Calculated properties

We ran r2SCAN+rVV10 on orthorhombic neodymium(III) sulfide and found that its D_calc is 5.41 g cm⁻³ and its decomposition energy (negative if stable) is -67 meV per atom. As measured, it has a density of 5.46 g/cm³ (orthorhombic, 298 K).
When MgAu2In2 (Pmmn) is calculated with DFT-r2SCAN, the D_calc is 10.14 g cm⁻³, the decomposition energy (negative if stable) is 19 meV per atom, the E_coh per atom is 3.08 eV atom⁻¹ and the total density of states (TDOS) at EF is 0.27 per eV per atom.
We ran DFT-r2SCAN on DyCr6Ge6 (Amm2) and found that its D_calc is 7.37 g cm⁻³, its decomposition energy (negative if stable) is -26 meV per atom and its total density of states (TDOS) at EF is 0.32 per eV per atom.
When HfAg (P4/nmm) is calculated with DFT-r2SCAN, the D_calc is 12.31 g cm⁻³, the decomposition energy (negative if stable) is -31 meV per atom, the E_coh per atom is 4.73 eV atom⁻¹ and the total density of states (TDOS) at EF is 0.53 per eV per atom.
When SrErAgSe3 (Cmcm) is calculated with r2SCAN+rVV10, the D_calc is 6.67 g cm⁻³ and the decomposition energy (negative if stable) is 13 meV per atom.
When NaSmCoWO6 (P21) is calculated with r2SCAN+U+rVV10, the D_calc is 7.32 g cm⁻³ and the decomposition energy (negative if stable) is -17 meV per atom.
We ran DFT-r2SCAN on RbGdMo2O8 (rubidium gadolinium bis(molybdate)) (Pbcn) and found that its D_calc is 4.70 g cm⁻³, its decomposition energy (negative if stable) is -33 meV per atom and its E_coh per atom is 5.85 eV atom⁻¹.
When CaIn2GeN4 (I-42m) is calculated with DFT-r2SCAN, the D_calc is 5.70 g cm⁻³, the decomposition energy (negative if stable) is 35 meV per atom and the E_coh per atom is 4.14 eV atom⁻¹.
When tetragonal YC2 (I4/mmm) is calculated with DFT-r2SCAN, the D_calc is 4.49 g cm⁻³, the E_coh per atom is 6.81 eV atom⁻¹ and the total density of states (TDOS) at EF is 0.247 per eV per atom. Experiment gives it a density of 4.528 g/cm³ (CaC2 type) and a cohesive energy of 6.81 eV per atom (tetragonal, atomization energy from thermochemical data at 298 K).
When P4O3S6 (P21/m) is calculated with r2SCAN+rVV10, the D_calc is 2.22 g cm⁻³, the decomposition energy (negative if stable) is 12 meV per atom and the E_coh per atom is 4.00 eV atom⁻¹. In the lab, it shows a density of 2.13 g/cm³ (monoclinic).
We ran DFT-r2SCAN on ScNiSn (Pnma) and found that its D_calc is 6.84 g cm⁻³, its decomposition energy (negative if stable) is -2 meV per atom, its E_coh per atom is 4.63 eV atom⁻¹ and its total density of states (TDOS) at EF is 0.45 per eV per atom.
We ran DFT-r2SCAN on Ta2N (P42/mnm) and found that its D_calc is 15.40 g cm⁻³, its decomposition energy (negative if stable) is 157 meV per atom, its E_coh per atom is 7.78 eV atom⁻¹ and its total density of states (TDOS) at EF is 0.65 per eV per atom. In experiments on Ta2N (P63/mmc), the cohesive energy is 7.98 eV per atom (atomization enthalpy at 298 K, thermochemical cycle). In experiments on Ta2N (hexagonal, P63/mmc), the density is 15600 kg/m³.
When Pd5HgSe (P4/mmm) is calculated with DFT-r2SCAN, the D_calc is 11.61 g cm⁻³, the decomposition energy (negative if stable) is -18 meV per atom, the E_coh per atom is 3.58 eV atom⁻¹ and the total density of states (TDOS) at EF is 0.33 per eV per atom.
When Ti4TaC4 (I4/m) is calculated with DFT-r2SCAN, the D_calc is 6.78 g cm⁻³, the decomposition energy (negative if stable) is 55 meV per atom, the E_coh per atom is 7.23 eV atom⁻¹ and the total density of states (TDOS) at EF is 0.43 per eV per atom.
When MgAgZn (Cmcm) is calculated with DFT-r2SCAN, the D_calc is 6.19 g cm⁻³, the E_coh per atom is 2.14 eV atom⁻¹ and the total density of states (TDOS) at EF is 0.299 per eV per atom.
We ran DFT-r2SCAN on CuCdGaS3 (I-42d) and found that its D_calc is 4.58 g cm⁻³, its decomposition energy (negative if stable) is 24 meV per atom and its E_coh per atom is 3.50 eV atom⁻¹.
We ran DFT-r2SCAN on Cs2LiTbCl6 (Fm-3m) and found that its D_calc is 3.69 g cm⁻³ and its decomposition energy (negative if stable) is -19 meV per atom.
We ran r2SCAN+rVV10 on Cu3Ga3Te4Se2 (C2) and found that its D_calc is 5.90 g cm⁻³, its decomposition energy (negative if stable) is 17 meV per atom and its E_coh per atom is 3.46 eV atom⁻¹.
When MgHg2CdSe4 (I-42m) is calculated with r2SCAN+rVV10, the D_calc is 6.32 g cm⁻³, the decomposition energy (negative if stable) is 27 meV per atom and the E_coh per atom is 2.57 eV atom⁻¹.
We ran DFT-r2SCAN on Cu8FeGa7O16 (P1) and found that its D_calc is 5.80 g cm⁻³, its decomposition energy (negative if stable) is 161 meV per atom and its E_coh per atom is 4.48 eV atom⁻¹.
We ran r2SCAN+rVV10 on LiTaWO6 (R3) and found that its D_calc is 7.55 g cm⁻³, its decomposition energy (negative if stable) is 32 meV per atom and its E_coh per atom is 6.61 eV atom⁻¹.
We ran r2SCAN+rVV10 on rhombohedral aluminum carbide (R-3m) and found that its D_calc is 2.99 g cm⁻³, its decomposition energy (negative if stable) is -225 meV per atom and its E_coh per atom is 5.67 eV atom⁻¹. In experiments on it, the density is 3 g/cm³ (X-ray density, X-ray diffraction).
When RbBaPO4 (Pnma) is calculated with DFT-r2SCAN, the D_calc is 4.66 g cm⁻³, the decomposition energy (negative if stable) is -36 meV per atom and the E_coh per atom is 5.39 eV atom⁻¹.
When half-Heusler MgPdSb (F-43m) is calculated with r2SCAN+rVV10, the D_calc is 6.80 g cm⁻³, the decomposition energy (negative if stable) is -49 meV per atom, the E_coh per atom is 3.67 eV atom⁻¹ and the total density of states (TDOS) at EF is 0.40 per eV per atom.